First-principles data

- Si₂N₂O (amorphous), reaction Si-N + CH3OH → Si-OCH3 + H-N of one molecule with one Si-N bond, one scissile bond (1.74 Å) chosen for a low-lying product state, attacked Si centre bound to 1 O and 3 N, leaving-group N bound to 3 Si at 115° and 121° to the scissile bond: rev-vdW-DF2 on r²SCAN+rVV10 geometries (remark: barely checked against measurements; a learned potential made the glass; probably about 0.2 eV too low, to judge by coupled cluster on molecules; the attacked bond doesn't fully break) transition-state energy relative to the gas-phase molecule and pristine glass 1.68 eV
- Mo (molybdenum) [#229], randomly distributed substitutional W on Mo sites, defect-to-lattice-site ratio 6.0:100: DFT (PBEsol) Fermi-level DOS per atom 0.55 states/(eV atom)
- Ir(111) with a quarter monolayer of O adsorbed at fcc hollows in a (2×2) pattern, surface Ir atom (bonded to 9 Ir, and to C of the adsorbate; 1.2 Å below the adsorbate-free surface's top heavy atom; one of 2 alike) beside intact adsorbed C2H2, adsorption density 0.98 nm⁻²: RPBE ΔSCF on r²SCAN+rVV10 geometries (remark: a bond of the surface opens) Ir 4f7/2 core-level binding energy (CLBE, Fermi-level reference, aligned to one measured peak) 60.43 eV, Ir 4f7/2 core-level shift with respect to the substrate line -0.38 eV
- the gas-phase dissociative electron attachment e⁻ + MnCp(CO)(NCMe) → Mn(CO)(NCMe) + Cp⁻, NCMe: acetonitrile: r²SCAN-D4//ωB97X-D3(BJ) (remark: not checked against measurements; a ground state's spin is unsure) thermodynamic threshold (T = 0 K) 1.42 eV
- GaP (gallium phosphide), P-site Ge, charge -1, atom: P with 4 Ga at 2.34 to 2.37 Å, 3.9 Å from the defect: HSE06 ΔSCF on r²SCAN geometries (remark: such values missed their lab check, which had only other elements; one k-point can split like atoms by about 0.3 eV) ΔEB(P 2p) relative to the perfect crystal -0.34 eV
- gaseous FeH2(CO)2, name: dicarbonyldihydridoiron: binary-encounter-Bethe (BEB) theory on G0W0 levels//ωB97X-D3(BJ) (remark: not checked against measurements) maximum total electron-impact ionization cross section 10.8 Å², electron energy at which the ionization cross section peaks 91 eV
- Mg adatom on Al(100): DFT (PBEsol) (remark: the same calculation in r2SCAN+rVV10 missed its lab check on metal adatoms) adsorption energy referenced to the isolated gas-phase atom (negative if bound) -1.452 eV
- the aqueous equilibrium [Ru(SO4)(H2O)5] ⇌ [Ru(SO4)(OH)(H2O)4]⁻ + H⁺, ligand, in any protonation state: sulfate: LC-ωPBE-D3(BJ)/SMD//B3LYP-D4 with no outer waters and a literature proton hydration energy (remark: the same calculation in ωB97M-V/SMD missed its lab check; the method's mean absolute error on like measurements is 4.1 log units; a structure keeps a stray imaginary mode) acid dissociation constant (pKa) at 25 °C 14.3
- GaN (gallium nitride), complex of Ga-site Cd and N-site F, charge 0, spin 1/2, about C1 symmetry, nucleus: Ga with 3 N at 1.94 to 1.96 Å, with the most spin: HSE06 hybrid DFT (remark: this charge is never the stable one; the isotropic part lacks core polarization) smallest-magnitude principal value of the ⁶⁹Ga hyperfine tensor 1544 MHz, ⁶⁹Ga principal hyperfine coupling constant (second largest in magnitude) 1546 MHz, ⁶⁹Ga A-tensor eigenvalue of largest magnitude 1770 MHz
- HfO₂(001) (monoclinic, fluorinated, bridging F: 7.6 nm⁻²), surface Hf atom (bonded to 4 O and 2 F, and to N of the adsorbate; 1.0 Å below the adsorbate-free surface's top heavy atom) beside intact adsorbed HNMe2, adsorption density 0.95 nm⁻²: HSE06 ΔSCF on r²SCAN+rVV10 geometries (remark: its lab check passed, but had no case like this; one of several forms of this termination; the surface is metastable, as it has a lower form; its calibration, in a metal, may not carry over; less sure for a transition metal in a compound) Hf 4f7/2 binding energy (referenced to the vacuum level of the adsorbate-free surface, calibrated to one measured line) 22.57 eV
- bare rutile GeO2(110), ordered monolayer of the carboxylic acid C7H6O2 (R-COOH → RCOO* + H*, R = phenyl, H* on a surface anion), 2.8 molecules per nm², 1 per cell: r²SCAN+rVV10 on rev-vdW-DF2 geometries (remark: this kind of calculation missed its lab check; sensitive to the slab's thickness; such changes were mostly too negative) work function shift ΔΦ on coating (vacuum-level step, excluding band bending) -3.14 eV
- isolated Al₂O₃(010) slab of 10 cation layers built from the θ phase (C2/m), Miller indices referred to a 11.8 × 2.9 × 5.6 Å cell, clean surface: r²SCAN+rVV10 (remark: not checked against measurements) cation layer 1–2 spacing (surface layer = 1, avg. of both sides) 1.654 Å
- S vacancy near the interface of amorphous SiO₂ on monolayer MoS₂, 1.5 Å into the 2D MoS₂ monolayer from interface 1, 3 Mo nearest neighbours: HSE06+D3(BJ) (remark: one site in one model; one charge is only metastable; a nearby site is lower; a lower state of another sort isn't counted; includes a wider rearrangement of the stack; not converged with the cell's size; a broken-symmetry spin state; this method missed its lab check) vertical -1→-2 CTL above the VBM of 1L MoS₂ 2.49 eV, E_rel (q: -1 → -2, after the vertical transition) 0.36 eV, vertical -2→-1 CTL above the VBM of 1L MoS₂ 1.97 eV, E_rel (q: -2 → -1, after the vertical transition) 0.16 eV, configuration coordinate displacement ΔQ for the -1/-2 transition 6.5 amu^½ Å
- the product complex of the gas-phase silylation HfI4 + Si2Cl6 → Hf(SiCl3)I3 + SiCl3I, singlet: ωB97X-D3(BJ) Si–I distance (bond formed in the reaction) 2.44 Å, Si-I MBO (bond formed on reaction) 1.07
- non-crystalline In-Ga oxide of metal composition In:Ga = 3:1, Ga atom (bonded to 5 O at 1.86 to 1.98 Å), pristine, quenched model 6: HSE06 on r²SCAN geometries (remark: such values missed their lab check; a learned potential made the glass; the sign means little, as η is near 1) ⁷¹Ga C_Q 9.7 MHz
- Ag (silver) [#225], hafnium on a silver site at a coherent twin boundary (CTB) on (111): r²SCAN (VASP) relaxation volume Ω_rel in the bulk-like region distant from the fault -2.8 Å3